Zn3WN4 in Pmn21 by r2SCAN → E_coh with spin-orbit coupling 4.31 eV/atom
Li3TaO4 in P2/c by r2SCAN → E_coh with spin-orbit coupling 5.66 eV/atom
IrF5 (iridium fluoride) in C2/c by r²SCAN+rVV10 → E_coh with spin-orbit coupling 3.51 eV/atom
scheelite CaWO4 by r2SCAN → E_coh with spin-orbit coupling 6.37 eV/atom
Mg3Ta6O11 (magnesium tantalum oxide) in P-3m1 by r2SCAN → E_coh with spin-orbit coupling 6.75 eV/atom
TaO2 in P21/c by r2SCAN → E_coh with spin-orbit coupling 7.24 eV/atom
W2O3(PO4)2 in Pnma by r2SCAN → E_coh with spin-orbit coupling 5.85 eV/atom
CrTa2O6 (chromium tantalum oxide) in P42/mnm by r2SCAN → E_coh with spin-orbit coupling 6.79 eV/atom
LiTa3O8 in C2/c by r2SCAN → E_coh with spin-orbit coupling 6.94 eV/atom
Lu6IrO12 (lutetium iridium oxide) in R-3 by r2SCAN → E_coh with spin-orbit coupling 6.68 eV/atom
β-PtO2 by r2SCAN → E_coh with spin-orbit coupling 4.26 eV/atom
IrV3O9 (iridium vanadium oxide) in C2/c by r2SCAN → E_coh with spin-orbit coupling 5.70 eV/atom
NaLa2IrO6 (sodium lanthanum iridium oxide) in P21/c by r2SCAN → E_coh with spin-orbit coupling 5.75 eV/atom
Li7TaO6 (lithium tantalum oxide) in R3 by r2SCAN → E_coh with spin-orbit coupling 4.92 eV/atom
trirutile ZnTa2O6 by r2SCAN → E_coh with spin-orbit coupling 6.51 eV/atom
IrF3 (iridium fluoride) in R-3c by r2SCAN → E_coh with spin-orbit coupling 3.82 eV/atom
TaNbO4 in C2/m by r2SCAN → E_coh with spin-orbit coupling 7.02 eV/atom
ZnPtF6 (zinc platinum fluoride) in R-3 by r2SCAN → E_coh with spin-orbit coupling 3.46 eV/atom
Y6WO12 (yttrium tungsten oxide) in R-3 by r2SCAN → E_coh with spin-orbit coupling 7.11 eV/atom
monoclinic HfO2 by r2SCAN → E_coh with spin-orbit coupling 7.70 eV/atom; vs observed: cohesive energy 7.6959 eV per atom (monoclinic, 0 K)
TaVO5 (tantalum vanadium oxide) in Pnma by r2SCAN → E_coh with spin-orbit coupling 6.60 eV/atom
Ir3Si5 in P21/c by r2SCAN → E_coh with spin-orbit coupling 5.95 eV/atom